{"compound": "a-InGaZnO₄ (cooling rate 3 K/ps)", "system": "Ga atom (bonded to 4 O; to 5 O without the defect; 3.13 Å from the defect) at an O vacancy (charge +2; the missing O was bonded to 1 In, 1 Ga and 2 Zn; nearest metals Zn at 1.8 Å, Zn at 1.8 Å, Ga at 2.7 Å, In at 3.0 Å and Zn at 3.0 Å)", "method": "HSE06 on r2SCAN geometries", "remark": "such values missed their lab check; a learned potential made the glass; includes a lasting rearrangement of the glass", "nuclear quadrupole coupling constant C_Q of ⁷¹Ga [MHz]": 20.6}